Computed values

According to r2SCAN, IrZr2 (space group I4/mcm) has a ΔEf of -0.8 eV per atom.
According to SevenNet-0 (machine-learned potential), calcium-ferrite-type CaGa2O4 (space group Pnma) has a ΔEf of -2.2 eV per atom.